Simulation summary

Compound & Space group & System & Theory & Remark & Result \\
\hline
As1 Cr2 Mo4 S4 Se7 & Cm, #8 & mid pair & MACE-MPA-0 (machine-learned potential) & doubtful: it includes the strain energy of another functional's geometry & interaction energy of the pair (negative for attraction) -0.173 eV \\
Ge1 Pt2 Si1 Ti2 & P4mm, #99 & - & PET-OMat-S (machine-learned potential) & - & volume 15.8 Å³ per atom \\
tungsten molybdenum aluminum nitride (W$_{2}$MoAl$_{3}$N$_{6}$) & P3m1, #156 & neutral N vacancy defect (site 2 of 6), 48-site supercell & PBEsol & - & density of states within about 0.4 eV of the Fermi level 0.369 states/eV per atom; largest spin moment on one atom 0.000 μB \\
ordered In$_{0.5}$Al$_{0.5}$Sb(11$\bar{2}$0) & R3m, #160 & 4.5 Å slab & PBEsol & - & calculated band gap 1.21 eV \\